[HSE06 hybrid DFT] A15 Nb3Pt (Pm-3n, #223): DOS near EF (about ±0.2 eV) = 0.945 states/eV per atom
[SOGGA] SbBN2 (P21/m) (remark: doubtful): DOS near EF (about ±0.2 eV) = 0.095 states/eV per atom
[r2SCAN-L] Co2Pt5Ni3 (C2/m, #12), (001) in-plane biaxial strain of -0.8%: DOS near EF (about ±0.2 eV) = 1.058 states/eV per atom, spin polarization near the Fermi level = -58.51 %, largest local spin magnetic moment μ_spin = 1.948 μB
[GGA-PBEsol] SnSi8C (R3m, #160): DOS near EF (about ±0.2 eV) = 0.108 states/eV per atom
[MVS] CoNiV2Sb4 (P-3m1, #164): DOS near EF (about ±0.2 eV) = 0.749 states/eV per atom
[MS-B86bl] TaV8Mo (C2/m, #12): DOS near EF (about ±0.2 eV) = 1.404 states/eV per atom
[HSE12s] Ti4N3O (Cmmm, #65): DOS near EF (about ±0.2 eV) = 0.290 states/eV per atom
[vdW-DF2] La2FeRhGe4 (Amm2, #38), (010) in-plane biaxial strain of +1.5% (remark: doubtful: the average over energy may be far from the value at the Fermi level itself, and can even change the other way): DOS near EF (about ±0.2 eV) = 0.504 states/eV per atom
[GGA-PBEsol] TaWAs2 (Imm2): DOS near EF (about ±0.2 eV) = 0.427 states/eV per atom, Voigt–Reuss–Hill shear modulus = 119.0 GPa, E_VRH = 298.5 GPa, Hill-averaged Poisson ratio = 0.254, vL (polycrystal) = 5.269 km s⁻¹, polycrystalline transverse sound velocity = 3.025 km s⁻¹
[r2SCAN meta-GGA] Ir5Pd (P-3m1): DOS near EF (about ±0.2 eV) = 0.989 states/eV per atom
[PBEsol+SOC] CoV (Pm-3m, #221): DOS near EF (about ±0.2 eV) = 1.084 states/eV per atom, largest local spin magnetic moment μ_spin = 1.175 μB, magnitude of the largest atomic orbital magnetic moment = 0.037 μB
[DFT-LDA] Cu6Sn (R-3m, #166), (10-10) in-plane biaxial strain of +0.75%: DOS near EF (about ±0.2 eV) = 0.289 states/eV per atom
[LDA+U] V6O (P-31m), on the lattice of Fe6O: DOS near EF (about ±0.2 eV) = 1.317 states/eV per atom
[GGA-PBEsol] WPt3 (P4/mmm, #123), at the lattice parameters of WNi3: DOS near EF (about ±0.2 eV) = 0.544 states/eV per atom, ⟨vF⟩ = 6.533 10⁵ m/s
[r2SCAN+D3(BJ)] Ge2S2SeTe (Pm, #6), (100) in-plane biaxial strain of +1%: DOS near EF (about ±0.2 eV) = 0.246 states/eV per atom, energy relative to the unstrained structure = 2.105 meV atom⁻¹, average in-plane stress (tensile positive) = 1.474 GPa
[PBEsol+SOC] Ti2Nb3Ru5 (P4/mmm, #123): DOS near EF (about ±0.2 eV) = 0.939 states/eV per atom
[r2SCAN meta-GGA] LaRu3B2 (P6/mmm, #191): DOS near EF (about ±0.2 eV) = 0.664 states/eV per atom
[GGA-PBEsol] In3GaAs4 (I4/mmm, #139), P = 0.5 GPa: DOS near EF (about ±0.2 eV) = 0.539 states/eV per atom
[GGA-PBEsol] Pd2AuCuSn4 (P-3m1, #164), at the lattice parameters of Co2AuCuSn4: DOS near EF (about ±0.2 eV) = 0.342 states/eV per atom
[MGGAC] La4Pb2O (I4/mmm), -2.4% uniaxial strain along [100]: DOS near EF (about ±0.2 eV) = 1.090 states/eV per atom
[LAK] TaCu (P4/mmm): DOS near EF (about ±0.2 eV) = 0.800 states/eV per atom, ⟨vF⟩ = 5.008 10⁵ m/s
[HSE06 hybrid DFT] MnIrCoSn (F-43m, #216): DOS near EF (about ±0.2 eV) = 0.319 states/eV per atom, spin polarization near the Fermi level = 8.93 %, Voigt–Reuss–Hill shear modulus = 69.99 GPa, E_VRH = 182.2 GPa, second-order elastic constant C11 = 203.6 GPa, second-order elastic constant C12 = 127.5 GPa
[BEEF-vdW] TaCu2 (Immm): DOS near EF (about ±0.2 eV) = 0.399 states/eV per atom, ⟨vF⟩ = 4.649 10⁵ m/s
[GGA-PBEsol] Sr2IrO4 (P2/m, #10): DOS near EF (about ±0.2 eV) = 0.498 states/eV per atom, spin polarization near the Fermi level = -72.69 %, Voigt–Reuss–Hill shear modulus = 43.94 GPa, E_VRH = 112.8 GPa, largest local spin magnetic moment μ_spin = 0.440 μB, Hill-averaged Poisson ratio = 0.284; vs observed: Sr2IrO4 (I41/acd): ordered moment = 0.3 μB (for Ir)